1. β-phase Si₃N₄ (0001) surface with areal densities of 6.0 NH₂/nm² and 6.0 NH/nm², band of the antisymmetric N-H stretch of NH2 bonded to Hf (2 modes per cell) at the reacting site after the step N-Hf(NH2)(NMe2)2* + NH3 → N-Hf(NH2)2(NMe2)* + HNMe2 (earlier: Hf(NMe2)4 binds at N-H and loses NMe2 as HNMe2, then NH3 replaces the grafted group's NMe2 with NH2, releasing HNMe2), 1.5 nm² supercell: r²SCAN+rVV10 (remark: such values missed their lab check in r2SCAN+rVV10; the product may have lower forms) harmonic band position averaged over modes with intensities as weights 3585 cm-1, Morse-estimated fundamental ν_01 3427 cm-1, harmonic frequency with H replaced by D 2640 cm-1